Computed values

VGa (P2_1/m) | DFT (r2SCAN) | resistivity times mean free path along worst axis: 126 ×10⁻¹⁶ Ω m²
V3OI7 (P3m1) | r2SCAN+U+rVV10 | formation energy: -0.8 eV/atom
RbZn2NpBr8 (R-3) | r2SCAN+rVV10 | nearest neighbours (Zn–Br): 2.32 Å | nearest neighbours (Np–Br): 2.90 Å | nearest neighbours (Rb–Br): 3.82 Å
Zr10GeSb6 (P-31m) | DFT (r2SCAN) | permittivity at 633 nm (ε1): -0.24 | permittivity at 633 nm (ε2): 18
Pd4Cu5Ge (P-1) | DFT (r2SCAN) | colour CIELAB (L*): 83 | colour CIELAB (a*): 0.00 | colour CIELAB (b*): 6 | colour CIELAB (C*): 6
Zr2Rh (Cmcm) | DFT (r2SCAN) | interband ε2 (0.5 eV): 66 | interband ε2 (0.75 eV): 56 | interband ε2 (1 eV): 42 | interband ε2 (1.25 eV): 42 | interband ε2 (1.5 eV): 41 | interband ε2 (2 eV): 25
CoNi2PtN (P4/mmm) | DFT (r2SCAN) | nearest neighbours (Co–N): 1.86 Å | nearest neighbours (Ni–N): 1.91 Å | nearest neighbours (Ni–Pt): 2.67 Å
AuGaSb (P-1) | DFT (r2SCAN) | colour CIELAB (L*): 88 | colour CIELAB (a*): 0.00 | colour CIELAB (b*): 1 | colour CIELAB (C*): 1
Cu2VBr6 (C2/c) | r2SCAN+U+rVV10 | mean Bader charge (Cu): 0.67 e | mean Bader charge (V): 1.63 e | mean Bader charge (Br): -0.49 e
Mn5As (Cmmm) | DFT (r2SCAN) | interband ε2 (3 eV): 14 | interband ε2 (5 eV): 9.3
NaV3O7 (C2) | r2SCAN+U shifted to the HSE06 gap | refractive index at long wavelengths: 2.20 | electronic permittivity: 4.83 | refractive index at 589 nm: 2.40 | birefringence at long wavelengths: 0.064 | birefringence at 589 nm: 0.049 | onset of direct absorption at 1 per μm: 2.40 eV
CoZnAs (P4/nmm) | DFT (r2SCAN) | shear modulus: 65.2 GPa | Young's modulus: 166 GPa | Poisson ratio: 0.27 | density: 7.81 g/cm³ | hydrostatic bulk modulus: 120 GPa | universal anisotropy index: 0.11
MnPd6Pt (Fm-3m) | DFT (r2SCAN) | states at the Fermi level per eV per atom of its element (Mn 3d): 0.083 | states at the Fermi level per eV per atom of its element (Pd 4d): 0.99 | states at the Fermi level per eV per atom of its element (Pt 5d): 1.16
LiCd2GaSe4 (I-4) | r2SCAN+rVV10 | bulk over shear modulus: 2.75 | longitudinal sound speed: 3.73 km/s | transverse sound speed: 1.85 km/s | mean sound speed: 2.07 km/s | Debye temperature: 210 K | minimum lattice thermal conductivity: 0.48 W/(m K)
Ba2YFeO5 (P2_1/c) | r2SCAN+U shifted to the HSE06 gap | refractive index at 589 nm (at 10° from c): 1.96 | refractive index at 589 nm (nearly perpendicular to the ac plane): 1.96 | refractive index at 589 nm (nearly perpendicular to the bc plane): 1.99
NaZn(BH4)3 (P2_1/c) | DFT (r2SCAN) | density: 1.36 g/cm³
Ba2LaTaO6 (P2_1/c) | DFT (r2SCAN) | mean Bader basin volume (Ba): 23.7 Å³ | mean Bader basin volume (La): 17.8 Å³ | mean Bader basin volume (Ta): 9.0 Å³ | mean Bader basin volume (O): 14.6 Å³
LaZn2Sb2 (Cmcm) | DFT (r2SCAN) | theoretical band gap: 0.0 eV
NiPd (Cmcm) | DFT (r2SCAN) | volume: 13 Å³/atom
Hf2Pd9Sn (P4/mmm) | DFT (r2SCAN) | reflectance (450 nm): 63 % | reflectance (550 nm): 59 % | reflectance (633 nm): 56 % | reflectance (650 nm): 56 %
CrFe6Ge (P4/mmm) | DFT (r2SCAN) | interband ε2 (3 eV): 16 | interband ε2 (5 eV): 8.1
AlAm3S6 (Cmc2_1) | DFT (r2SCAN) | net magnetic moment: 1.8 μB/atom
Mg3Rh2AgIn3 (P-62m) | DFT (r2SCAN) | width of hyperbolic range: 0.00 eV | mean interband ε2 from 800 to 2500 nm: 34
Ta2Ru3Sn2 (R3m) | DFT (r2SCAN) | mean Bader basin volume (Ta): 14.8 Å³ | mean Bader basin volume (Ru): 18.7 Å³ | mean Bader basin volume (Sn): 18.2 Å³
MgPd8Te2 (C2/m) | DFT (r2SCAN) | field gradient Vzz (Mg): 0.42 ×10²¹ V/m² | field gradient's asymmetry (Mg): 0.73 | quadrupole coupling size (Mg): 2.03 MHz | highest NQR line (Mg): 0.561 MHz | field gradient Vzz (Te): -7.66 ×10²¹ V/m² | field gradient's asymmetry (Te): 0.86
Fr2Hg2F7 (C2/m) | DFT (r2SCAN) | colour CIELAB (L*): 31 | colour CIELAB (a*): 5 | colour CIELAB (b*): -2 | colour CIELAB (C*): 5
Ca2P2S6 (C2/m) | r2SCAN+rVV10 shifted to the HSE06 gap | onset of direct absorption at 1 per μm: 3.92 eV | theoretical onset above band gap: 0.28 eV | onset of direct absorption at 10 per μm: 4.70 eV | direct absorption at 589 nm: 0.00 per μm | efficiency of an ideal solar cell 0.5 μm thick by direct absorption: 0.3 %
PuMg2H7 (P41212) | DFT (r2SCAN) | other spins edge below the valence band top: 2.17 eV | other spins edge above the conduction band bottom: 1.06 eV
MgIn5Sn4 (P4/mmm) | DFT (r2SCAN) | mean Bader basin volume (Mg): 9.2 Å³ | mean Bader basin volume (In): 27.2 Å³ | mean Bader basin volume (Sn): 29.3 Å³
Ca2AuSi (P2_1/m) | DFT (r2SCAN) | nearest neighbours (Au–Si): 2.57 Å | nearest neighbours (Ca–Au): 3.02 Å
Hf2ZrZn (P4/mmm) | DFT (r2SCAN) | colour CIELAB (L*): 80 | colour CIELAB (a*): 0.00 | colour CIELAB (b*): 6 | colour CIELAB (C*): 6
Zr6RuAs2 (P-62m) | DFT (r2SCAN) | quadrupole coupling size (As): 9.90 MHz | highest NQR line (As): 4.95 MHz